Simulation summary

With r2SCAN meta-GGA, we obtain for aluminum substituted for silicon at the coincidence interface between silicon-terminated CoSi2(111) and tantalum-terminated WC-structured TaN(0001) (one solute per 0.86 nm² of interface, lattice-matched at 7:12 surface cells with a 10.9° twist, mismatch strain of -2.2% and -2.2% taken up by TaN) (remark: this method missed its lab check; an idealized interface, with no sites tried inside the TaN; the conductor would break within itself first) an effect of solute on work of separation, per solute atom, Rice-Wang (positive = cohesion-enhancing, negative = embrittling), CoSi2-side fracture surface carrying the solute of 0.32 eV and a solute effect on work of separation, ΔW_sep per unit area, solute on the CoSi2 cleavage surface of 0.06 J/m2.
With a collision-limit estimate on CCSD(T)//PBE0-D3(BJ), we obtain for the gas-phase reaction AgH → Ag + H (remark: not checked against measurements) a log10(k∞,max/s⁻¹) at 200 °C of -10.3, a log10(k∞,max/s⁻¹) at 300 °C of -5.9 and a log10(k∞,max/s⁻¹) at 400 °C of -2.8.
With r2SCAN meta-GGA, we obtain for the point defect Na_i in monoclinic ZrO2 a nearest-neighbor Na-O distance (charge state 0) of 2.07 Å.
With optB88-vdW//rev-vdW-DF2, we obtain for the reaction SiH2N(CH3)2* → SiHN(CH3)2* + H* on Co/Si-terminated CoSi(100) (remark: not checked against measurements) a ΔE_r (each adsorbed species calculated separately) of 0.31 eV.
Calculations on a regular O atom near the interface of amorphous HfO2 on amorphous In3GaZn2O8 (1.6 Å into the amorphous In3GaZn2O8 from interface 2, total charge +1, reaction: O-H → H on another O, sought towards the channel's middle) with r2SCAN meta-GGA (remark: one path at one site in one model; the end is hardly a minimum; the reactants have a lower arrangement; the products have a lower arrangement; only H's modes are counted, with one too many at the saddle; not checked against measurements) yield a ZPE(TS) − ZPE(initial state), H isotope of -0.072 eV, a ZPE(TS) − ZPE(initial state), D isotope of -0.051 eV, a change in reverse barrier height due to zero-point energy, H case of -0.047 eV, a zero-point vibrational energy correction to the reverse activation barrier, deuterium isotope of -0.033 eV, a reaction ZPE change, products minus reactants, with ¹H of -0.026 eV and a ZPE correction to the reaction energy (D) of -0.018 eV.
Calculations on an In atom (neighbours O at 2.05, 2.07, 2.10, 2.13 and 2.22 Å; nearest metal Zn at 3.10 Å) in reduced-density amorphous InGaZnO4 (ρ = 4.75 g cm⁻³) (defect-free, melt-quenched sample 4) with LAK ΔSCF on r2SCAN geometries (remark: not checked against measurements; a learned potential made the glass) yield a ΔE_B(In 3d) with respect to the pristine-film In average of -0.26 eV.
Calculations on the reaction Si-O + HCl → Si-Cl + H-O of one molecule with one Si-O bond in organosilicate glass (SiCOH) with one methyl group to three Si (modelled as Si30C10O55H30) (lowest found in a search over such bonds) with r2SCAN+rVV10 (remark: barely checked against measurements; the glass is a bond-switching model; probably about 0.2 eV too low, to judge by coupled cluster on molecules) yield an E_TS (vs. free gas + empty glass) of 0.76 eV.
With DFT (PBEsol), we obtain for Cl substituting for Co at the coincidence interface of CoAl(110) with Si-terminated 3C-SiC(111) (one solute atom per 0.90 nm², matched at 8:11 surface cells, rotated by 12.4°, SiC strained by 3.1% and -3.3%) (remark: the same calculation in r2SCAN missed its lab check; an idealized interface, with no sites tried inside the SiC; the host has moments that may be an artifact; the interface was relaxed in a higher electronic state; includes a transfer of charge that parted faces wouldn't have) an effect of solute on work of separation, per solute atom, Rice-Wang (positive = cohesion-enhancing, negative = embrittling), SiC-side fracture surface carrying the solute of -3.56 eV.